Calculated properties

With HSE06 (partly with r2SCAN force constants) + T-matrix and Boltzmann transport, we obtain for a lithium atom occupying an aluminum lattice site (LiAl) in 2H-aluminum nitride (1E20 defects/cc, defect charge -2, free-carrier scattering off) (remark: the same calculation in r2SCAN missed its lab check on dopants that give free carriers; the defect's scattering is probably a little low) a mean phonon-defect scattering rate (2 THz) of 0.32 ns⁻¹, a mean phonon-defect scattering rate (3 THz) of 1.6 ns⁻¹, a mean phonon-defect scattering rate (4 THz) of 5.0 ns⁻¹, a mean phonon-defect scattering rate (6 THz) of 25 ns⁻¹, a mean phonon-defect scattering rate (8 THz) of 83 ns⁻¹ and a mean phonon-defect scattering rate (12 THz) of 70 ns⁻¹.
With HSE06 (partly with r2SCAN force constants) + T-matrix and Boltzmann transport, we obtain for a fluorine atom occupying a carbon lattice site (FC) in 4H-silicon carbide (4H polytype, hexagonal C site, charge state -1, F relaxed off-center, free-carrier scattering neglected, defect concentration 1×10²⁰ cm⁻³) (remark: the same calculation in r2SCAN missed its lab check on dopants that give free carriers; the defect's scattering is probably a little low; from a small supercell, whose images affect the defect strongly) a mean phonon-defect scattering rate (2 THz) of 0.67 ns⁻¹, a mean phonon-defect scattering rate (3 THz) of 4.8 ns⁻¹, a mean phonon-defect scattering rate (4 THz) of 45 ns⁻¹, a mean phonon-defect scattering rate (6 THz) of 170 ns⁻¹, a mean phonon-defect scattering rate (8 THz) of 170 ns⁻¹ and a mean phonon-defect scattering rate (12 THz) of 130 ns⁻¹.
With PBEsol (partly with r2SCAN force constants) + T-matrix and Boltzmann transport, we obtain for a lanthanum atom occupying a zinc lattice site (LaZn) in zincite (zinc(II) oxide) (1E20 defects/cc, defect charge +1, free-carrier scattering off) (remark: the same calculation in r2SCAN missed its lab check on dopants that give free carriers; the defect's scattering is probably a little low; the longest shear waves are probably too slow) a mean phonon-defect scattering rate (0.5 THz) of 0.26 ns⁻¹ and a mean phonon-defect scattering rate (1 THz) of 6.6 ns⁻¹.
With r2SCAN + T-matrix and Boltzmann transport, we obtain for an iron atom occupying a magnesium lattice site (FeMg) in rock-salt magnesia (defect density 1e20 cm-3, +1 charge state, 5 unpaired spins, electron-phonon scattering not included) (remark: this method missed its lab check on dopants that give free carriers; the defect's scattering is probably a little low; leaves out scattering by the defect's spin or reorientation) a mean phonon-defect scattering rate (2 THz) of 0.16 ns⁻¹, a mean phonon-defect scattering rate (3 THz) of 0.94 ns⁻¹, a mean phonon-defect scattering rate (4 THz) of 4.8 ns⁻¹, a mean phonon-defect scattering rate (6 THz) of 130 ns⁻¹, a mean phonon-defect scattering rate (8 THz) of 53 ns⁻¹ and a mean phonon-defect scattering rate (12 THz) of 86 ns⁻¹.
With PBEsol (partly with r2SCAN force constants) + T-matrix and Boltzmann transport, we obtain for a tin atom occupying an arsenic lattice site (SnAs) in cubic gallium(III) arsenide (1E20 defects/cc, defect charge -1, free-carrier scattering off) (remark: the same calculation in r2SCAN missed its lab check on dopants that give free carriers; the defect's scattering is probably a little low) a mean phonon-defect scattering rate (0.5 THz) of 0.018 ns⁻¹, a mean phonon-defect scattering rate (1 THz) of 0.46 ns⁻¹, a mean phonon-defect scattering rate (1.5 THz) of 14 ns⁻¹, a mean phonon-defect scattering rate (2 THz) of 75 ns⁻¹, a mean phonon-defect scattering rate (3 THz) of 43 ns⁻¹ and a mean phonon-defect scattering rate (4 THz) of 3.2 ns⁻¹.
With HSE06 (partly with r2SCAN force constants) + T-matrix and Boltzmann transport, we obtain for a zirconium atom occupying an indium lattice site (ZrIn) in ZB indium(III) phosphide (1E20 defects/cc, defect charge +1, free-carrier scattering off) (remark: the same calculation in r2SCAN missed its lab check on dopants that give free carriers; the defect's scattering is probably a little low) a mean phonon-defect scattering rate (0.5 THz) of 0.060 ns⁻¹, a mean phonon-defect scattering rate (1 THz) of 1.4 ns⁻¹, a mean phonon-defect scattering rate (1.5 THz) of 11 ns⁻¹, a mean phonon-defect scattering rate (2 THz) of 33 ns⁻¹ and a mean phonon-defect scattering rate (3 THz) of 35 ns⁻¹.
Calculations on substitutional tin (SnSi) in silicon-I (N_defect = 1E+20 cm-3, zero defect charge) with HSE06 (partly with r2SCAN force constants) + T-matrix and Boltzmann transport (remark: the same calculation in r2SCAN missed its lab check) yield a mean phonon-defect scattering rate (1 THz) of 0.35 ns⁻¹, a mean phonon-defect scattering rate (1.5 THz) of 2.8 ns⁻¹, a mean phonon-defect scattering rate (2 THz) of 21 ns⁻¹, a mean phonon-defect scattering rate (3 THz) of 220 ns⁻¹, a mean phonon-defect scattering rate (4 THz) of 83 ns⁻¹ and a mean phonon-defect scattering rate (6 THz) of 74 ns⁻¹.
Calculations on Ti on Hf's site in monoclinic HfO2 [P21/c] (neutral, 1e20 defects/cm³) with r2SCAN + T-matrix and Boltzmann transport (remark: this method missed its lab check; the host's anharmonic force constants fit less well than usual) yield a mean phonon-defect scattering rate (1.5 THz) of 1.1 ns⁻¹, a mean phonon-defect scattering rate (2 THz) of 3.1 ns⁻¹, a mean phonon-defect scattering rate (3 THz) of 14 ns⁻¹, a mean phonon-defect scattering rate (4 THz) of 32 ns⁻¹, a mean phonon-defect scattering rate (6 THz) of 51 ns⁻¹ and a mean phonon-defect scattering rate (8 THz) of 83 ns⁻¹.
With PBEsol (partly with r2SCAN force constants) + T-matrix and Boltzmann transport, we obtain for a barium atom occupying an aluminum lattice site (BaAl) in sapphire (aluminum oxide) (defect charge -1, Ba in a relaxed off-site position, scattering by free carriers excluded, 1e20 defects per cm³) (remark: the same calculation in r2SCAN missed its lab check on dopants that give free carriers; the defect's scattering is probably a little low) a mean phonon-defect scattering rate (2 THz) of 3.4 ns⁻¹, a mean phonon-defect scattering rate (3 THz) of 46 ns⁻¹, a mean phonon-defect scattering rate (4 THz) of 410 ns⁻¹, a mean phonon-defect scattering rate (6 THz) of 150 ns⁻¹, a mean phonon-defect scattering rate (8 THz) of 180 ns⁻¹ and a mean phonon-defect scattering rate (12 THz) of 260 ns⁻¹.
With r2SCAN + T-matrix and Boltzmann transport, we obtain for a magnesium atom occupying an aluminum lattice site (MgAl) in aluminum antimonide (AlSb) [F-43m, no. 216] (1E20 defects/cc, defect charge -1, free-carrier scattering off) (remark: this method missed its lab check on dopants that give free carriers; the defect's scattering is probably a little low) a mean phonon-defect scattering rate (0.5 THz) of 0.029 ns⁻¹, a mean phonon-defect scattering rate (1 THz) of 0.68 ns⁻¹, a mean phonon-defect scattering rate (1.5 THz) of 18 ns⁻¹, a mean phonon-defect scattering rate (2 THz) of 54 ns⁻¹ and a mean phonon-defect scattering rate (3 THz) of 28 ns⁻¹.
Calculations on chlorine at an interstitial site (Cl_i) in carbon (C) [Fd-3m, no. 227] (1E20 defects/cc, defect charge -1, free-carrier scattering off) with r2SCAN + T-matrix and Boltzmann transport (remark: this method missed its lab check on dopants that give free carriers) yield a mean phonon-defect scattering rate (4 THz) of 0.66 ns⁻¹, a mean phonon-defect scattering rate (6 THz) of 6.5 ns⁻¹, a mean phonon-defect scattering rate (8 THz) of 200 ns⁻¹, a mean phonon-defect scattering rate (12 THz) of 160 ns⁻¹, a mean phonon-defect scattering rate (16 THz) of 160 ns⁻¹ and a mean phonon-defect scattering rate (24 THz) of 150 ns⁻¹.
With r2SCAN + T-matrix and Boltzmann transport, we obtain for Na on Ga's site in β-Ga2O3 [C2/m] (octahedral Ga site, charge -2, no free-carrier scattering, 1e20 defects/cm³) (remark: this method missed its lab check on dopants that give free carriers; the defect's scattering is probably a little low) a mean phonon-defect scattering rate (1.5 THz) of 1.4 ns⁻¹, a mean phonon-defect scattering rate (2 THz) of 5.2 ns⁻¹, a mean phonon-defect scattering rate (3 THz) of 26 ns⁻¹, a mean phonon-defect scattering rate (4 THz) of 57 ns⁻¹ and a mean phonon-defect scattering rate (6 THz) of 87 ns⁻¹.
With PBEsol (partly with r2SCAN force constants) + T-matrix and Boltzmann transport, we obtain for a silicon atom occupying a beryllium lattice site (SiBe) in wurtzite beryllia (1E20 defects/cc, defect charge +2, free-carrier scattering off) (remark: the same calculation in r2SCAN missed its lab check on dopants that give free carriers; the defect's scattering is probably a little low; the force constants are rough) a mean phonon-defect scattering rate (3 THz) of 0.48 ns⁻¹, a mean phonon-defect scattering rate (4 THz) of 1.8 ns⁻¹, a mean phonon-defect scattering rate (6 THz) of 15 ns⁻¹, a mean phonon-defect scattering rate (8 THz) of 82 ns⁻¹, a mean phonon-defect scattering rate (12 THz) of 78 ns⁻¹ and a mean phonon-defect scattering rate (16 THz) of 180 ns⁻¹.
Calculations on Ni on B's site in cubic BAs [F-43m] (charge -1, 2 unpaired electrons, no free-carrier scattering, 1e20 defects/cm³) with r2SCAN + T-matrix and Boltzmann transport (remark: this method missed its lab check on dopants that give free carriers; leaves out scattering by the defect's spin or reorientation) yield a mean phonon-defect scattering rate (1.5 THz) of 90 ns⁻¹, a mean phonon-defect scattering rate (2 THz) of 450 ns⁻¹, a mean phonon-defect scattering rate (3 THz) of 49 ns⁻¹, a mean phonon-defect scattering rate (4 THz) of 110 ns⁻¹, a mean phonon-defect scattering rate (6 THz) of 70 ns⁻¹ and a mean phonon-defect scattering rate (8 THz) of 62 ns⁻¹.
Calculations on a scandium atom occupying an indium lattice site (ScIn) in indium gallium zinc oxide (ZnInGaO4) [R3m, no. 160] (ordered cell, neutral defect density 1e20 cm⁻³) with HSE06 (partly with r2SCAN force constants) + T-matrix and Boltzmann transport (remark: the same calculation in r2SCAN missed its lab check; the real, disordered material conducts heat much less well) yield a mean phonon-defect scattering rate (0.5 THz) of 0.0055 ns⁻¹, a mean phonon-defect scattering rate (1 THz) of 0.087 ns⁻¹, a mean phonon-defect scattering rate (1.5 THz) of 0.47 ns⁻¹, a mean phonon-defect scattering rate (2 THz) of 1.3 ns⁻¹, a mean phonon-defect scattering rate (3 THz) of 19 ns⁻¹ and a mean phonon-defect scattering rate (4 THz) of 14 ns⁻¹.
Calculations on copper at an interstitial site (Cu_i) in zinc-blende Ge0.5Si0.5 [F-43m, no. 216] (ordered approximant, net defect charge +1 e, 1×10²⁶ defects/m³, e-ph scattering omitted) with PBEsol (partly with r2SCAN force constants) + T-matrix and Boltzmann transport (remark: the same calculation in r2SCAN missed its lab check on dopants that give free carriers; the real, disordered material conducts heat much less well) yield a mean phonon-defect scattering rate (0.5 THz) of 0.021 ns⁻¹, a mean phonon-defect scattering rate (1 THz) of 0.86 ns⁻¹, a mean phonon-defect scattering rate (1.5 THz) of 130 ns⁻¹, a mean phonon-defect scattering rate (2 THz) of 44 ns⁻¹, a mean phonon-defect scattering rate (3 THz) of 47 ns⁻¹ and a mean phonon-defect scattering rate (4 THz) of 41 ns⁻¹.
Calculations on Au on Sn's site in rutile SnO2 [P42/mnm] (charge +1, no free-carrier scattering, 1e20 defects/cm³) with r2SCAN + T-matrix and Boltzmann transport (remark: this method missed its lab check on dopants that give free carriers; the defect's scattering is probably a little low) yield a mean phonon-defect scattering rate (1.5 THz) of 0.80 ns⁻¹, a mean phonon-defect scattering rate (2 THz) of 2.6 ns⁻¹, a mean phonon-defect scattering rate (3 THz) of 15 ns⁻¹, a mean phonon-defect scattering rate (4 THz) of 45 ns⁻¹, a mean phonon-defect scattering rate (6 THz) of 54 ns⁻¹ and a mean phonon-defect scattering rate (8 THz) of 60 ns⁻¹.
Calculations on a boron atom occupying a gallium lattice site (BGa) in hexagonal gallium(III) nitride (N_defect = 1E+20 cm-3, zero defect charge) with PBEsol (partly with r2SCAN force constants) + T-matrix and Boltzmann transport (remark: the same calculation in r2SCAN missed its lab check; from a small supercell, whose images affect the defect strongly) yield a mean phonon-defect scattering rate (1 THz) of 0.053 ns⁻¹, a mean phonon-defect scattering rate (1.5 THz) of 0.26 ns⁻¹, a mean phonon-defect scattering rate (2 THz) of 0.82 ns⁻¹, a mean phonon-defect scattering rate (3 THz) of 4.0 ns⁻¹, a mean phonon-defect scattering rate (4 THz) of 15 ns⁻¹ and a mean phonon-defect scattering rate (6 THz) of 56 ns⁻¹.
Calculations on a silicon atom occupying an aluminum lattice site (SiAl) in zinc-blende aluminum arsenide [F-43m, no. 216] (1E20 defects/cc, defect charge +1, free-carrier scattering off) with HSE06 (partly with r2SCAN force constants) + T-matrix and Boltzmann transport (remark: the same calculation in r2SCAN missed its lab check on dopants that give free carriers; the defect's scattering is probably a little low) yield a mean phonon-defect scattering rate (0.5 THz) of 0.0019 ns⁻¹, a mean phonon-defect scattering rate (1 THz) of 0.034 ns⁻¹, a mean phonon-defect scattering rate (1.5 THz) of 0.22 ns⁻¹, a mean phonon-defect scattering rate (2 THz) of 1.4 ns⁻¹, a mean phonon-defect scattering rate (3 THz) of 18 ns⁻¹ and a mean phonon-defect scattering rate (4 THz) of 21 ns⁻¹.
With PBEsol (partly with r2SCAN force constants) + T-matrix and Boltzmann transport, we obtain for substitutional aluminum (AlGe) in germanium-I (1E20 defects/cc, defect charge -1, free-carrier scattering off) (remark: the same calculation in r2SCAN missed its lab check on dopants that give free carriers; the host's gap nearly or wholly closes in this functional) a mean phonon-defect scattering rate (0.5 THz) of 0.016 ns⁻¹, a mean phonon-defect scattering rate (1 THz) of 0.29 ns⁻¹, a mean phonon-defect scattering rate (1.5 THz) of 2.7 ns⁻¹, a mean phonon-defect scattering rate (2 THz) of 19 ns⁻¹, a mean phonon-defect scattering rate (3 THz) of 17 ns⁻¹ and a mean phonon-defect scattering rate (4 THz) of 5.3 ns⁻¹.
Calculations on a nitrogen atom occupying a phosphorus lattice site (NP) in zinc-blende boron phosphide (N_defect = 1E+20 cm-3, zero defect charge) with HSE06 (partly with r2SCAN force constants) + T-matrix and Boltzmann transport (remark: the same calculation in r2SCAN missed its lab check) yield a mean phonon-defect scattering rate (1.5 THz) of 0.011 ns⁻¹, a mean phonon-defect scattering rate (2 THz) of 0.035 ns⁻¹, a mean phonon-defect scattering rate (3 THz) of 0.18 ns⁻¹, a mean phonon-defect scattering rate (4 THz) of 0.56 ns⁻¹, a mean phonon-defect scattering rate (6 THz) of 4.0 ns⁻¹ and a mean phonon-defect scattering rate (8 THz) of 24 ns⁻¹.
Calculations on a hafnium atom occupying an indium lattice site (HfIn) in cubic indium(III) arsenide [F-43m, no. 216] (1E20 defects/cc, defect charge +1, free-carrier scattering off) with r2SCAN + T-matrix and Boltzmann transport (remark: this method missed its lab check on dopants that give free carriers; the defect's scattering is probably a little low; the host's gap nearly or wholly closes in this functional) yield a mean phonon-defect scattering rate (0.5 THz) of 0.11 ns⁻¹, a mean phonon-defect scattering rate (1 THz) of 3.8 ns⁻¹, a mean phonon-defect scattering rate (1.5 THz) of 25 ns⁻¹ and a mean phonon-defect scattering rate (2 THz) of 22 ns⁻¹.
Calculations on S on P's site in zinc-blende GaP [F-43m] (charge +1, no free-carrier scattering, 1e20 defects/cm³) with r2SCAN + T-matrix and Boltzmann transport (remark: this method missed its lab check on dopants that give free carriers; the defect's scattering is probably a little low) yield a mean phonon-defect scattering rate (0.5 THz) of 0.00093 ns⁻¹, a mean phonon-defect scattering rate (1 THz) of 0.019 ns⁻¹, a mean phonon-defect scattering rate (1.5 THz) of 0.15 ns⁻¹, a mean phonon-defect scattering rate (2 THz) of 1.1 ns⁻¹ and a mean phonon-defect scattering rate (3 THz) of 17 ns⁻¹.
Calculations on Mn on Si's site in beta-Si3N4 [P63/m] (charge -2, 5 unpaired electrons, no free-carrier scattering, 1e20 defects/cm³) with HSE06 (partly with r2SCAN force constants) + T-matrix and Boltzmann transport (remark: the same calculation in r2SCAN missed its lab check on dopants that give free carriers; the defect's scattering is probably a little low; leaves out scattering by the defect's spin or reorientation; this method makes the pure crystal's conductivity far too high) yield a mean phonon-defect scattering rate (2 THz) of 1.8 ns⁻¹, a mean phonon-defect scattering rate (3 THz) of 35 ns⁻¹, a mean phonon-defect scattering rate (4 THz) of 170 ns⁻¹, a mean phonon-defect scattering rate (6 THz) of 200 ns⁻¹, a mean phonon-defect scattering rate (8 THz) of 190 ns⁻¹ and a mean phonon-defect scattering rate (12 THz) of 150 ns⁻¹.